Calculated properties

* Al: DFT-r2SCAN electron-phonon coupling strength λ 0.370, electronic MFP λe (T = 300 K) 27.53 nm [experiment: electron–phonon coupling constant 0.42 (fcc, proximity tunnelling spectroscopy)]
* rock salt HfC (No. 225): DFT-PBEsol electron-phonon coupling strength λ 0.176, electronic MFP λe (T = 300 K) 24.06 nm